Calculated properties

Ti2MoB6 (space group P6/mmm, No. 191); DFT-LDA; cell volume per atom: 8.3 Å3/atom